formula, space group, functional, result
ZrTi2NiIr2Al3, Amm2, r²SCAN, second-order elastic constant C44 82.2 GPa; second-order elastic constant C55 112 GPa; second-order elastic constant C66 104 GPa
Ti10CoAs5, I422, r²SCAN, second-order elastic constant C11 299 GPa; second-order elastic constant C12 108 GPa; second-order elastic constant C13 74.8 GPa; second-order elastic constant C33 235 GPa; second-order elastic constant C44 56.4 GPa; second-order elastic constant C66 116 GPa
Ta6WFe5, Cmmm, r²SCAN, first-neighbor distance r(Ta–Fe) 2.63 Å; first-neighbor distance r(Ta–W) 2.70 Å
KCuPO4·H2O, P21/c, r²SCAN, second-order elastic constant C11 53.1 GPa; second-order elastic constant C12 23.3 GPa; second-order elastic constant C13 16.7 GPa; second-order elastic constant C22 61.4 GPa; second-order elastic constant C23 31.9 GPa; second-order elastic constant C33 45.9 GPa
Zr12AgAl3, P4/mmm, r²SCAN, DOS(E_F) 0.91 per eV per atom
SbAs3, R-3m, r²SCAN+rVV10, per-atom electron population of the occupied As(4p) states 3.3; occupied As 4p band centre relative to E_F -4.09 eV
Nb13W3, Amm2, r²SCAN, L* (CIELAB colour) 80; a* 2; colour coordinate b* 0.00; metric chroma C*_ab 2
Y2Ni3Rh, R-3m, r²SCAN, bare plasma frequency ω_pl 3.70 eV; r.m.s. Fermi speed 2.84 ×10⁵ m/s; product of resistivity and mean free path 11.2 ×10⁻¹⁶ Ω m²; smallest intraband plasma frequency 3.69 eV; largest principal value of ω_p 3.70 eV; electrical resistivity times electron mean free path (ρ·λ) for transport along the best axis 11.1 ×10⁻¹⁶ Ω m²